Within HSE06 hybrid DFT, CdGaON (Pca2_1, No. 29) is found to have a theoretical least direct gap of 1.69 eV. Within rev-vdW-DF2, Sr3Ir (Pnma, No. 62) is found to have a net magnetic moment of 0.00 μB/atom.